[r2SCAN] NbTaCa4N6 (No. 5): formation energy from the elements = -1.44 eV/atom
[N12] La2ScZn (P4mm): formation energy from the elements = -0.11 eV/atom